Formula & Space group & Functional & Enthalpy of formation [eV atom⁻¹] \\
\hline
RuIrP & Pnma & r2SCAN & -0.47 \\